| Formula | Symmetry | Theory | Result |
|---|---|---|---|
| cubic HfIrPdIn | F$\bar{4}$3m, #216 | DFT (r2SCAN) | volume-normalized absorption cross section of a small nanosphere in water (400–700 nm) 15 μm²/μm³; volume-normalized absorption cross section of a small nanosphere in water (700–1350 nm) 9.3 μm²/μm³ |
| K2Cd(TeO3)2 | R-3m | DFT (r2SCAN) | avg. Bader vol. (K) 19.9 Å³; avg. Bader vol. (Cd) 14.4 Å³; avg. Bader vol. (Te) 19.8 Å³; avg. Bader vol. (O) 17.2 Å³ |